Computed values

ωB97X-D3(BJ) run on the gas-phase ligand exchange RuOF4 + TiCl4 → RuOClF3 + TiCl3F finished: length of the reacting Ru–F bond in the first reactant = 1.83 Å, Ru-F Mayer BO (reacting bond, reactant 1) = 0.83, q(Ru) (Hirshfeld, reactant 1) = 1.00 e, length of the reacting Ti–Cl bond in the second reactant = 2.16 Å, Ti–Cl Mayer bond order in the second reactant (reacting bond) = 1.20, Hirshfeld partial charge on the Ti atom of the second reactant = 0.42 e